Computed values

Task: estimate the r2SCAN-L result for the magnesium mercury telluride MgHgTe₂ (space group I4̄2d, tetragonal).
Answer: electron band mass 0.12 m₀

Task: estimate the vdW-DF-cx result for BrCl₃Li₂Zn (space group Cm, monoclinic).
Answer: electron band mass 0.42 m₀

Task: estimate the r2SCAN-L result for K4SSe (space group C2/m).
Answer: electron band mass 0.31 m₀

Q: What does HSE06 give for HISTl₂ (space group P4mm, tetragonal)?
A: The electron band mass is 0.39 m₀.

Q: What does PBEsol give for the lutetium scandium tantalum oxide LuScTa₂O₈ (space group P2, monoclinic)?
A: The electron band mass is 1.71 m₀.

Q: What does TASK give for NaBaCaAgBr6 (space group R3)?
A: The electron band mass is 0.70 m₀.

Task: estimate the EV93 result for the scandium nickel arsenide ScNiAs (space group F4̄3m, cubic) (remark: doubtful).
Answer: electron band mass 1.08 m₀

Task: estimate the LDA result for the sodium strontium bismuth fluoride Na₂SrBiF (space group P4/mmm, tetragonal) (remark: doubtful: the gap is so narrow that the bands may be inverted).
Answer: electron band mass 0.07 m₀

Task: estimate the HSE06+D3(BJ) result for the gold aluminum sulfide AuAlS₂ (space group R3̄m, rhombohedral).
Answer: electron band mass 0.31 m₀

Q: What does r2SCAN give for Ba4SbI5 (space group C2/m)?
A: The electron band mass is 0.49 m₀.

Q: What does AK13 give for Mg₅SSe₄ (space group Immm, orthorhombic) (remark: doubtful)?
A: The electron band mass is 0.37 m₀.

Q: What does GAM give for Br₂I₃InK₄ (space group C2/m, monoclinic) (remark: doubtful)?
A: The electron band mass is 0.44 m₀.